Calculated properties

CHCHNH adsorbed on Al/Ni-terminated NiAl(110) was studied in rev-vdW-DF2, where its adsorbate N–H bond length equals 1.02 Å.
H migration by the interstitial mechanism in TaN (P-6m2) (no tunneling, in the fastest direction, along [001], under 1 bar of H2, as if the solution stayed dilute and no compound formed) was studied in r2SCAN + harmonic transition-state theory (remark: not checked against measurements), where its log₁₀ of the permeability Φ (atoms m⁻¹ s⁻¹) at 100 °C equals -17.2, its log₁₀ of the permeability Φ (atoms m⁻¹ s⁻¹) at 400 °C equals -0.7 and its log₁₀ of the permeability Φ (atoms m⁻¹ s⁻¹) at 800 °C equals 6.9.
Within harmonic transition-state theory on rev-vdW-DF2, CHC(O)CHC(C)O* + O* -> CC(O)CHC(C)O* + OH* on Mo (111) (remark: this method missed its lab check on barriers) is found to have a log10 k_fwd (s⁻¹ per site, unit coverages) at 200 °C of 1.8, a log10 k_fwd (s⁻¹ per site, unit coverages) at 300 °C of 3.8, a log10 k_fwd (s⁻¹ per site, unit coverages) at 400 °C of 5.2 and a log10 of the backward rate constant in site⁻¹ s⁻¹ at 300 °C and unit coverages of 9.5.
hydrolysis of SiH2(GeH3)–GeH3 (a cluster mimicking SiGe) at the Si–Ge bond promoted by NH3(aq) (3 additional explicit waters, etchant concentration 1 mol/L, associative mechanism, alternative to the lowest-energy path located) was studied in LC-ωPBE-D3(BJ)/SMD//B3LYP-D4 (remark: this method missed its lab check; rough, as a constrained structure stands in for a saddle; ωB97M-V's barriers for Ge and SiGe are far above those from measured etch rates), where its Gibbs free energy barrier at 25 °C (largest rise from the reactants or any preceding minimum) equals 86.6 kJ mol⁻¹.
OH/H-terminated Si(100)-(2×1), one OH and one H per dimer with the OH all on one side of the row, with 2.5 OH per nm² replaced by F (surface area of 1.18 nm² per cell) was studied in r2SCAN+rVV10, where its average Bader charge on added F atoms coordinated to 1 Si equals -0.88 e and its mean F-Si bond length for added F bonded to 1 Si equals 1.613 Å.
a restructured amorphous InGaZnO4 surface bearing OH groups following uptake of 5.2 HCl per nm² (surface area of 1.16 nm² per cell) was studied in r2SCAN+rVV10 (remark: a rebuilt layer, which a real surface needn't reach; from a provisional projection; one patch of a glass that a learned potential made), where its ICOHP(H-O), mean for added H bonded to 1 O equals -9.09 eV and its mean ICOBI per H–O bond, added H with 1 O neighbours equals 0.74.
GaAs (gallium arsenide) (F-43m) (constant hydrostatic P = 4 GPa, tension ∥ [100], other σ_ij relaxed, σ and ε referenced to the state under P alone) was studied in r2SCAN meta-GGA, where its interatomic distance of the most elongated Ga-As neighbor pair at 12.5% strain in tension equals 2.469 Å, its interatomic distance of the most elongated Ga-As neighbor pair at 15% strain in tension equals 2.484 Å, its interatomic distance of the most elongated Ga-As neighbor pair at 17.5% strain in tension equals 2.501 Å, its interatomic distance of the most elongated Ga-As neighbor pair at 20% strain in tension equals 2.518 Å, its interatomic distance of the most elongated Ga-As neighbor pair at 22.5% strain in tension equals 2.535 Å and its interatomic distance of the most elongated Ga-As neighbor pair at 25% strain in tension equals 2.553 Å.
Al-doped 180° (100) domain wall (Al on the Hf site) in the polar orthorhombic Pca2_1 phase of Hf0.5Zr0.5O2 (with the tetragonal pattern reversed and the polar layers in register, cations ordered in planes that alternate along c, charge -1, defect at (0, 0, 0) of the non-polar parent's cell, one defect per 51 Å² of wall) was studied in HSE06 on r2SCAN+rVV10 geometries (remark: not checked against measurements; the wall slides freely from some places; the wall is held partway through a step, so it depends on the defects' spacing; uncorrected for its images' field, which can attract the wall), where its defect binding energy at the domain wall, where positive values favor binding equals 0.261 eV.